{"formula": "Janus SnSSe", "sg": "P3m1", "case": "(0001) biaxial strain, ε_∥ = +1.6%, ε_⊥ = 0", "xc": "PBE+D3", "calculated E_g (direct) [eV]": 0.573}
{"formula": "monoclinic ordered Ge0.3125Si0.6875", "sg": "Pm", "case": "-1% biaxial strain parallel to (001)", "xc": "r2SCAN meta-GGA", "m_e* [m0]": 0.26}